Calculations on orthorhombic Pt2Ag3Au3 (space group No. 69) with HSE12 (remark: doubtful: the cell and its end members may not have kept one structure) yield a mixing energy relative to PtAg3 and PtAu3 in the Pm-3m structure of -36.11 meV atom⁻¹.